clean β-Mo₂N-type tetragonal W₂N(001), Mo(CO)6 adsorbed, surface cell area 1.46 nm² by r²SCAN+rVV10 (remark: a lower, reacted state exists; its electronic state is in doubt; the slab has a lower form) -> shortest adsorbate–surface C–W distance (C of the adsorbate, W of the surface) 1.99 angstrom, shortest adsorbate–surface O–W distance (O of the adsorbate, W of the surface) 2.08 angstrom, Δd_max(Mo–C)/d0 upon adsorption 15 %, net charge of the adsorbed molecule by Bader charge analysis -2.58 e
pristine (100) surface of TiN, reaction C8H17S* + H2 → OctSH + H* at a full inhibitor layer of 1-octanethiol (bound by OctSH → C8H17S* + ½ H2; 5.6 per nm²), surface cell area 1.78 nm² by r²SCAN+rVV10 (remark: this method missed its lab check on layers' densities and losses; a higher saddle may lie on the way) -> TS energy relative to separated reactants 1.07 eV, largest step barrier relative to a minimum on the path 0.56 eV
amorphous SiO₂ with 4.1 OH per 100 Å² of surface, H2 adsorbed on a full inhibitor layer of CF3COOH (bound by CF3COOH + OH* → C2O2F3* + H2O; 3.4 per nm²), surface cell area 1.45 nm² by transition-state theory on optB88-vdW//r²SCAN+rVV10 (remark: r2SCAN+rVV10 missed its lab check on layers' densities and losses; one patch of a glass that a learned potential made; the slab has a lower form) -> Arrhenius parameter Ea of molecular desorption at 250 °C 0.07 eV, log10 of the rate coefficient for molecular desorption in s⁻¹ at 150 °C 11.8, log10 of the rate coefficient for molecular desorption in s⁻¹ at 250 °C 11.9, log10 of the rate coefficient for molecular desorption in s⁻¹ at 350 °C 12.0, log10 of the rate coefficient for molecular desorption in s⁻¹ at 450 °C 12.1
clean a-Al₂O₃ surface, tricarbonyl(trimethylenemethane)ruthenium adsorbed on a full inhibitor layer of aniline (bound by aniline → C6H6N* + H*; 2.7 per nm²), less one molecule per cell,, A = 1.11 nm², P = 10 Pa by transition-state theory on optB88-vdW//r²SCAN+rVV10 (remark: not checked against measurements; one patch of a glass that a learned potential made; with estimated vibrations) -> lg θeq for molecular adsorption at 250 °C, with no reactions considered -3.0